Calculations on Sr₂GaMnO₅F (Pmmm) with r²SCAN (remark: not the ground state; doubtful) yield an electronic density of states near the Fermi level (within about 0.2 eV) of 0.040 states/eV per atom and a spin polarization near the Fermi level of -12.48 %. Calculations on cubic perovskite CsCdF₃ (Pm3̄m) (uniaxial strain ε = +1.2% along [001]) with GGA-PBE (remark: doubtful) yield a hole effective mass (harmonic mean over directions) of 1.119 m0. With LDA, we obtain for HfGeTi₂O₈ (Pmm2) ([010], [001] shear strain component = +2.25%) an electron effective mass of 0.56 m0. With HSE, we obtain for LiScBi2O7 (C2) a computed band gap of 1.93 eV.